Compound; Case; Method; Remark; net Sc loading per cycle at T = 100 °C [atoms/nm²]
thermal ALD of ScSi on Sc/Si-terminated ScSi(010) (axes c < a < b) from ScCp3, then SiH3Cl; doses: 10 Pa for 2 s then 100 Pa for 10 s, with 5 s purges; a mean-field microkinetic model on RPBE//rev-vdW-DF2 (worse than guessing on published processes); "this model missed its lab check; the model has no silicide that is richer in Si; the precursor already loosens a ligand as it lands; the model has no sink for the precursor's carbon, so any that stays limits growth; no growth of ScSi; that may be false, as this functional puts deposition too far uphill"; 0.00